According to HSE06, LaMg3(CN2)2F5 [No. 8] has a cell volume per atom of 12 A^3/atom.

According to r2SCAN+U, Ba2CeMnO5 [No. 36] has a cell volume per atom of 17 A^3/atom.